Simulation summary

PBEsol run on 2H-WS2 in P63/mmc, N on S's site next to Ta on W's site, 2H polytype, at the measured lattice, charge 0, Cs symmetry finished: mean distance from N to 2 W neighbours (for the defect's N) = 1.991 Å